formula, case, method, remark, isotropic ¹⁷⁷Hf hyperfine coupling a [MHz], axial ¹⁷⁷Hf hyperfine coupling b (A∥ = a + 2b) [MHz]
m-HfO2, "Sn_Hf-N_O pair, charge +2, spin 1/2, on the O site with 3 Hf at a mean 2.08 Å, about C1 symmetry, nucleus: Hf with 6 O at 2.05 to 2.23 Å and 1 N at 2.24 Å, 2.24 Å from the atom with the most spin", PBEsol on HSE06 geometries, the isotropic part lacks core polarization, -12.9, -0.66